Simulation summary

1. Sc₃MgIn (space group I4mm): r2SCAN+rVV10 shear modulus 35 GPa, Young's modulus 89 GPa